{"compound": "Rb₂NaCoH₆", "space_group": "Fm3̄m", "method": "r2SCAN", "electron density of states mass [m_e]": 1.7, "effective density of conduction states at 300 K [per cm³]": 5.7e+19, "distance to the next conduction band [eV]": 2.12, "distance to the next valence band [eV]": 0.00}
{"compound": "LaRh₂In₅", "space_group": "Immm", "method": "r2SCAN", "interband ε2 (3 eV)": 14, "interband ε2 (5 eV)": 9.5}
{"compound": "Y₅Zn₄Ga", "space_group": "P4/mmm", "method": "r2SCAN", "mean Bader basin volume (Y) [Å³]": 17.5, "mean Bader basin volume (Zn) [Å³]": 27.5, "mean Bader basin volume (Ga) [Å³]": 29.3}
{"compound": "Ni3PtSi4", "space_group": "P21/m", "method": "r2SCAN", "plasma frequency [eV]": 4.56, "rms Fermi velocity [×10⁵ m/s]": 6.16, "resistivity times mean free path [×10⁻¹⁶ Ω m²]": 15.3, "lowest plasma frequency [eV]": 3.65, "highest plasma frequency [eV]": 5.05, "resistivity times mean free path along best axis [×10⁻¹⁶ Ω m²]": 12.0}
{"compound": "ScRu₄Ge₃", "space_group": "I4/mmm", "method": "r2SCAN", "nearest neighbours (Ru–Ge) [Å]": 2.56, "nearest neighbours (Sc–Ru) [Å]": 2.69}
{"compound": "YVFe2", "space_group": "P4/mmm", "method": "r2SCAN with spin–orbit coupling", "magnetic anisotropy constant [MJ/m³]": 0.31, "magnetic anisotropy energy [meV per magnetic atom]": 0.042, "magnetic anisotropy field [T]": 1.6, "magnetic hardness parameter": 1.32, "bound on the energy product [kJ/m³]": 45, "spin magnetisation [T]": 0.47}
{"compound": "Pd₂NiAl", "space_group": "Fm3̄m", "method": "r2SCAN", "absorption of a small sphere in water (400 to 700 nm) [μm²/μm³]": 17, "absorption of a small sphere in water (700 to 1350 nm) [μm²/μm³]": 7.3}
{"compound": "Tl6MnBr8", "space_group": "Fm-3m", "method": "HSE06", "computed least direct gap [eV]": 2.97, "computed band gap with spin-orbit coupling [eV]": 2.71}
{"compound": "SrAg₇F₁₂", "space_group": "Cm", "method": "HSE06", "sizes of the largest moments within atomic spheres (Ag) [μB]": 0.58, "sizes of the largest moments within atomic spheres (F) [μB]": 0.12}
{"compound": "Fe2Co5", "space_group": "R-3m", "method": "r2SCAN", "magnetisation [T]": 2.25, "spin polarisation at Fermi level [%]": -68}
{"compound": "La₂PdGe₃", "space_group": "Pmm2", "method": "r2SCAN", "mean Bader basin volume (La) [Å³]": 22.8, "mean Bader basin volume (Pd) [Å³]": 23.6, "mean Bader basin volume (Ge) [Å³]": 23.5}
{"compound": "Sc8SiTe4Se3", "space_group": "R-3m", "method": "r2SCAN", "field gradient Vzz (Si) [×10²¹ V/m²]": 0.24, "field gradient's asymmetry (Si)": 0.00, "field gradient Vzz (Se) [×10²¹ V/m²]": -1.79, "field gradient's asymmetry (Se)": 0.74}
{"compound": "K₅Pb₂₄", "space_group": "I4̄3m", "method": "r2SCAN", "shear modulus [GPa]": 8.4, "Young's modulus [GPa]": 23.2, "Poisson ratio": 0.38, "density [g/cm³]": 8.89, "hydrostatic bulk modulus [GPa]": 31.8, "universal anisotropy index": 1.1}
{"compound": "Mg₂ZnWO₆", "space_group": "R3", "method": "r2SCAN", "mean Bader basin volume (Mg) [Å³]": 4.7, "mean Bader basin volume (Zn) [Å³]": 9.9, "mean Bader basin volume (W) [Å³]": 8.6, "mean Bader basin volume (O) [Å³]": 13.1}
{"compound": "Sc₄Ag₂InGa", "space_group": "R3̄m", "method": "r2SCAN", "absorption of a small sphere in water (400 to 700 nm) [μm²/μm³]": 19, "absorption of a small sphere in water (700 to 1350 nm) [μm²/μm³]": 7.4}
{"compound": "Ag₂CuPdCl₆", "space_group": "P1", "method": "r2SCAN+rVV10 shifted to the HSE06 gap", "refractive index at long wavelengths": 2.29, "electronic permittivity": 5.24, "refractive index at 589 nm": 2.63, "birefringence at long wavelengths": 0.396, "birefringence at 589 nm": 0.675, "onset of direct absorption at 1 per μm [eV]": 1.83}